Calculated properties

According to an optimally tuned hybrid (PBE-based), Cu2ZnSiTe2S2 in C2 has a tuned share of exact exchange at short range of 26.4 % and a spread of the Wannier function that it's tuned on of 0.76 Å².